Hg2K in I4_1/amd, No. 141 by r2SCAN => ΔH_f -0.3 eV per atom [measured: Hg2K (Imma): formation enthalpy -20 kcal/mol, or -0.289 eV/atom (298 K)]
CuGdGe in P6_3/mmc, No. 194 by r2SCAN (remark: the magnetic order is undecided) => maximum magnetic moment on an individual atom 7.09 μB, saturation magnetisation μ_0M_s 0.00 T, abs((N_↑ − N_↓)/(N_↑ + N_↓)) at E_F 0.0 %, energy of the lowest non-ferromagnetic order relative to the ferromagnetic state 0.0 meV per magnetic atom